Calculated properties

Q: What does scalar-relativistic CCSD(T) give for the silver–platinum neutral-atom pair in isolation (lowest-energy state found, with respect to the isolated atoms) (remark: not checked against measurements)?
A: The interaction energy (0.9 Å apart) is 449.2 eV and the interaction energy (1 Å apart) is 280.1 eV.

Q: What does scalar-relativistic MP2 give for the vanadium–zinc neutral-atom pair in isolation (lowest-energy state found, with respect to the isolated atoms) (remark: not checked against measurements)?
A: The interaction energy (2.2 Å apart) is 0.182 eV and the interaction energy (2.4 Å apart) is -0.201 eV.